Within LDA, PdSn5 (Fmmm) is found to have a DOS near EF (about ±0.4 eV) of 0.463 states/eV per atom. Within PET-OMAD-S (machine-learned potential), Nb4C2SiGe (P-6m2) is found to have a c44 of 160.7 GPa, a Poisson's ratio νH in the Hill approximation of 0.272, a vL (polycrystal) of 6.619 km s⁻¹, a shear sound speed (polycrystalline) of 3.702 km s⁻¹ and a Debye characteristic temperature from elastic data of 510.4 K.